First-principles data

Task: estimate the r2SCAN+rVV10 result for GaN(0001) (0.75 ML OH and 0.25 ML H₂O filling the Ga top sites) + 3.8 HF adsorbed per nm² (1.05 nm² supercell) (remark: a rebuilt layer, which a real surface needn't reach; the polar slab has an unscreened field; the starting surface has a lower form).
Answer: mean Bader charge after the modification (surface Ga bonded to 1 F of the added atoms) 1.84 e, mean length of the intact back bonds to N before the modification (surface Ga bonded to 1 F of the added atoms) 1.951 Å and mean length of the intact back bonds to N after the modification (surface Ga bonded to 1 F of the added atoms) 1.948 Å

Q: What does HSE06 (partly with r2SCAN force constants) + T-matrix and Boltzmann transport give for Ta on Al's site in zinc-blende AlAs in F-43m (charge +2, no free-carrier scattering, 1e20 defects/cm³) (remark: the same calculation in r2SCAN missed its lab check on dopants that give free carriers; the defect's scattering is probably a little low; from a small supercell, whose images affect the defect strongly)?
A: The mean phonon-defect scattering rate from the force-constant change alone (0.5 THz) is 0.034 ns⁻¹, the mean phonon-defect scattering rate from the force-constant change alone (1 THz) is 0.61 ns⁻¹, the mean phonon-defect scattering rate from the force-constant change alone (1.5 THz) is 3.8 ns⁻¹, the mean phonon-defect scattering rate from the force-constant change alone (2 THz) is 16 ns⁻¹, the mean phonon-defect scattering rate from the force-constant change alone (3 THz) is 56 ns⁻¹ and the mean phonon-defect scattering rate from the force-constant change alone (4 THz) is 64 ns⁻¹.

Q: What does HSE give for the N-Ge pair (N_O–Ge_Zr) in monoclinic zirconium oxide in No. 14 (charge 0, spin 1/2, on the O site with 3 Zr at a mean 2.09 Å, about C1 symmetry, nucleus: O with 1 Ge at 1.86 Å and 2 Zr at 2.07 to 2.18 Å, 2.73 Å from the atom with the most spin) (remark: this charge is never the stable one)?
A: The isotropic ¹⁷O hyperfine coupling a is -5.75 MHz, the axial ¹⁷O hyperfine coupling b (A∥ = a + 2b) is -3.05 MHz, the quadrupole coupling eQVzz/h of ¹⁷O is -4.03 MHz, the field-gradient asymmetry η is 0.28, the net spin on the atom (in its Voronoi cell) is 0.016 electrons and the net s spin on the atom (in its PAW sphere) is 0.001 electrons.

Task: estimate the r2SCAN ΔSCF on r2SCAN+rVV10 geometries result for an O atom (bonded to C; one of 2 alike) of intact adsorbed dicobalt hexacarbonyl tert-butylacetylene on clean (0001) surface of ruthenium (coverage 0.63 × 10¹⁴ cm⁻²) (remark: its lab check passed, but had no case like this; partly dissociated, with a bond stretched by over 18%; a charge-transfer final state, so the main line may lie higher).
Answer: core-level O 1s binding energy (from the Fermi level, calibrated to one measured line) 532.44 eV

Q: What does r2SCAN+rVV10 give for the reaction O-AlMe(OiPr)* + N2H4 → O-Al(OiPr)(NHNH2)* + CH4 (co-reactant's ligand exchange; following O-H* + AlMe2(OiPr) → O-AlMe(OiPr)* + CH4; the grafted Al is bonded to one O and one OH of the surface) on α-cristobalite SiO₂(101) with a single-silanol density of 4.9 nm⁻² (cell area 1.63 nm²) (remark: includes a rearrangement of the surface)?
A: The zero-point correction to the adsorption energy before reaction is 0.10 eV.

Q: What does r²SCAN give for an O atom (bonded to 4 Zn at 1.95 to 2.05 Å) in amorphous In-Ga-Zn oxide (In:Ga:Zn = 2:1:3) (defect-free, quenched sample 7) (remark: such values missed their lab check; a learned potential made the glass)?
A: The quadrupole coupling C_Q of ¹⁷O is 2.05 MHz and the field-gradient asymmetry η is 0.86.

Task: estimate the harmonic transition-state theory on rev-vdW-DF2 result for the dissociation of adsorbed Rh(CH₂CHCH₂)₃ into adsorbed Rh(CH₂CHCH₂)₂(CH₂CHCH) and H on CO-precovered Rh(111) (7.6 CO per nm²) (supercell area of 1.57 nm²) (remark: this method missed its lab check on clean surfaces' barriers; an adsorbed state may be short-lived; may be too fast, as any rise to the separated fragments isn't counted).
Answer: log10 of the forward rate constant in s⁻¹ (200 °C) 9.6, log10 of the forward rate constant in s⁻¹ (300 °C) 10.2 and log10 of the forward rate constant in s⁻¹ (400 °C) 10.7

Q: What does r²SCAN give for migration of the Ru interstitial in diamond (carbon) (path: the lowest for long-range travel, charge 0) (remark: a change of spin could lower the barrier; a rival form or path lies close; this method missed its lab check)?
A: The lowest principal value of the saddle's elastic dipole less the ground state's orientation average (positive if it expands the crystal) is -26.3 eV, the middle principal value of the saddle's elastic dipole less the ground state's orientation average (positive if it expands the crystal) is 8.4 eV and the highest principal value of the saddle's elastic dipole less the ground state's orientation average (positive if it expands the crystal) is 25.8 eV.

Task: estimate the optB88-vdW//rev-vdW-DF2 result for SiHI₂* on Co/Si-terminated CoSi(100) with 1.9 EtCp/nm² (supercell area of 1.56 nm²) (remark: the same calculation in rev-vdW-DF2 missed its lab check on clean surfaces).
Answer: formation energy (against HI(g), SiH4(g) and H2(g)) -3.56 eV

Task: estimate the HSE result for Ge on Si's site near the interface of SiO2 on Si0.75Ge0.25(001) strained to Si (3.3 Å into the amorphous SiO2 from interface 2, at a site bonded to 4 O) (remark: one site in one model).
Answer: net spin moment (charge state 0) 0.00 μB, length of the Ge atom's shortest bond, to O (charge state 0) 1.719 Å and intrinsic atomic orbital (IAO) charge of the Ge atom (charge state 0) 1.74 e

Q: What does TASK on r2SCAN geometries give for BAs (F-43m) with S on 6.25% of the As sites (2.3×10²¹ cm⁻³) (periodic array of neutral dopants, at the undoped r2SCAN lattice, no spin-orbit coupling) (remark: not checked against measurements)?
A: The dopant scattering potential for electrons (rms matrix element times cell volume, between states 1.31 Å⁻¹ apart and 0.22 eV from the band edge) is 12 eV Å³.

Q: What does r2SCAN+rVV10//rev-vdW-DF2 give for an adlayer of P(CH₃)₃ on Al/Cu-terminated η2-CuAl(001) (axes b < c < a) (supercell area of 1.23 nm²) (remark: not checked against measurements)?
A: The mean adsorption energy per adsorbate (negative if bound) (0.8 per nm²) is -1.52 eV, the mean adsorption energy per adsorbate (negative if bound) (1.6 per nm²) is -1.45 eV, the mean adsorption energy per adsorbate (negative if bound) (2.4 per nm²) is -1.35 eV and the mean adsorption energy per adsorbate (negative if bound) (3.2 per nm²) is -1.16 eV.